Simulation summary

Within PBEsol on r2SCAN geometries, vacancy-mediated migration of Be in Ti₅Si₃ (P6₃/mcm) (on the Ti sublattice, in a pair with one Ti vacancy) (remark: not checked against measurements) is found to have a binding energy of the solute–vacancy pair (positive values mean binding) of 0.08 eV. Vacancy-mediated migration of vanadium in AlRh (Pm3̄m) (on the Rh sublattice, in a pair with one Rh vacancy) was studied in RPBE on r2SCAN geometries (remark: not checked against measurements), where its binding energy of the solute–vacancy pair (positive values mean binding) equals 0.07 eV.